First-principles data

[r2SCAN on r2SCAN+rVV10 geometries] free-standing (101) slab of polar orthorhombic (Pca21) HfO2 with 8 cation layers, polar along c, each face carrying 1 HF per 36 Å² surface cell (remark: not checked against measurements; includes the effect of the field from its faces' net charge): slab energy in excess of the bulk crystal and free HF at 0 K, divided by the total area of both surfaces = 0.767 J/m², energy above the monoclinic bulk (space group P21/c), with HF referenced to the free molecule at 0 K = 279.5 meV per cation, [E(slab + n HF) − E(bare slab) − n E(HF)]/n = -3.024 eV
[r2SCAN on r2SCAN+rVV10 geometries] a free-standing (100) film of 2 cation layers cut from body-centred tetragonal (P42/mnm) AlN, indexed on a 5.3 × 5.3 × 3.1 Å cell, bare (remark: not checked against measurements; the film left that phase as it relaxed, and what it became depends on the search): slab energy in excess of the bulk crystal divided by the total area of both surfaces = 1.448 J/m², total energy with respect to the bulk wurtzite structure (space group P63mc) = 801.6 meV per cation, vacuum-level difference ΔE_vac between the two sides (absolute value) = 0.00 eV
[r2SCAN on r2SCAN+rVV10 geometries] substrate-free Hf0.5Zr0.5O2 film 2 cation layers thick, cut parallel to the (001) plane of the antipolar Pbca crystal, Miller indices referred to a 10.0 × 5.2 × 5.1 Å cell, alternating Hf and Zr planes, clean surface (remark: not checked against measurements; the film left that phase as it relaxed, and what it became depends on the search): slab energy in excess of the bulk crystal divided by the total area of both surfaces = 1.456 J/m², excess energy over the monoclinic bulk crystal (space group P21/c) = 1234.3 meV per cation, vacuum-level difference ΔE_vac between the two sides (absolute value) = 0.65 eV
[HSE06 on r2SCAN+rVV10 geometries] unsupported 3-cation-layer ZrO2 (110) slab cleaved from the tetragonal P42/nmc phase, hkl relative to a 3.6 Å × 3.6 Å × 5.2 Å cell, unpassivated (remark: not checked against measurements; the film left that phase as it relaxed, and what it became depends on the search): slab energy in excess of the bulk crystal divided by the total area of both surfaces = 1.200 J/m², excess energy over the monoclinic bulk crystal (space group P21/c) = 755.6 meV per cation, vacuum-level difference ΔE_vac between the two sides (absolute value) = 0.01 eV
[PBEsol on r2SCAN+rVV10 geometries] a free-standing (-201) film of 4 cation layers cut from θ (C2/m) Al2O3, indexed on a 11.8 × 2.9 × 5.6 Å cell, bare (remark: not checked against measurements; the film left that phase as it relaxed, and what it became depends on the search): slab energy in excess of the bulk crystal divided by the total area of both surfaces = 1.331 J/m², energy relative to the bulk α (corundum, R-3c) phase = 521.5 meV per cation, vacuum-level difference ΔE_vac between the two sides (absolute value) = 0.00 eV